Within r²SCAN on r²SCAN+rVV10 geometries, a free-standing (100) film of 6 cation layers cut from antipolar orthorhombic (Pbca) ZrO2 (indexed on a 10.1 × 5.3 × 5.1 Å cell, with 1 H2O taken up on each face per 27 Å² cell) (remark: the same calculation in r2SCAN+rVV10 missed its lab check) is found to have a specific surface energy (mean of both faces, relative to the crystal and free H2O at 0 K) of 0.81 J m-2 and an average adsorption energy E_ads per H2O molecule, referenced to the clean slab (negative if favourable) of -1.789 eV. Within r²SCAN on r²SCAN+rVV10 geometries, an unsupported (010) nanosheet comprising 4 cationic layers of orthorhombic Pca21-HfO2 (polar axis c, with 2 × (O replaced by 2 F) on each face per 26 Å² cell) (remark: not checked against measurements; it may have no barrier to the lower form; only metastable) is found to have a specific surface energy (mean of both faces, relative to the crystal and free HF and H2O at 0 K) of -1.00 J m-2, a total energy referenced to the monoclinic (P21/c) bulk crystal and isolated HF and H2O at T = 0 K of -348.2 meV per cation, a substitution energy per O replaced with 2 F, relative to the clean slab, with HF as reactant and H2O as by-product (negative if exothermic) of -2.516 eV and an absolute electrostatic potential energy difference between the vacuum regions on either side of the slab of 2.32 eV.